Calculated properties

The band of the O-H stretch of weakly hydrogen-bonded OH bonded to Si (one mode per cell) at the reacting site after the step O-H* + (O)2Hf(C5H5)(NMe2)* → (O)3Hf(C5H5)* + HNMe2 (earlier: HfCp(NMe2)3 binds at O-H and loses NMe2 as HNMe2, then the grafted group loses NMe2 as HNMe2 to another O-H) on amorphous SiO₂ surface with 4.1 OH groups per nm² (cell area 1.5 nm²) was studied in PBEsol (remark: not checked against measurements; one small patch, and a learned potential made the glass; the product may have lower forms; rough, from few k-points), where its infrared intensity per cell, sum of the two in-plane polarizations equals 200 km/mol. Within harmonic transition-state theory on RPBE//rev-vdW-DF2, the reaction (Cp)* → CHCHCHCHCH* on Al-terminated NiAl(100) is found to have a log10 of the rate constant of the forward reaction in s⁻¹ at 200 °C of -3.2, a log10 of the rate constant of the forward reaction in s⁻¹ at 300 °C of -0.3, a log10 of the rate constant of the forward reaction in s⁻¹ at 400 °C of 1.8 and a log10 kr (s⁻¹) for the reverse reaction at 300 °C of 0.9. Within r2SCAN+rVV10 on rescaled r2SCAN geometries, interstitial N in HfB2 (P6/mmm) (under 1 bar of N2, if no compound forms) (remark: not checked against measurements) is found to have a log₁₀ ceq (dissolved N atoms per host atom, T = 100 °C) of -53.3, a log₁₀ ceq (dissolved N atoms per host atom, T = 400 °C) of -31.5 and a log₁₀ ceq (dissolved N atoms per host atom, T = 800 °C) of -21.3. Within rev-vdW-DF2, *SiF₂CH₃ → *SiFCH₃ + *F over Pt(111) (remark: not checked against measurements) is found to have an energy change of the surface reaction, each species adsorbed on its own of 1.49 eV.